DFT results

| formula | symmetry | functional | remark | energy of mixing ΔE_mix (reference states: InN and InAs, both in space group Fm-3m) [meV per atom] |
|---|---|---|---|---|
| As3In4N | Pm-3m | vdW-DF-C09 | doubtful: it includes the strain energy of another functional's geometry | 269.3 |